Within hybrid DFT (HSE06), Na2FeO3 (C2, monoclinic) is found to have a calculated bandgap of 2.01 eV.